Cu in Fm-3m, randomly placed Cl atoms on Cu sites, 12.0 per 100 lattice sites | r2SCAN on PBEsol geometries (remark: the lattice partly rebuilt itself on relaxing; a cell changed shape, which a film might not allow) | approximate percentage of the projected density of states at EF on Cu atoms 94 % | approximate percentage of the projected density of states at EF on Cl atoms 6 %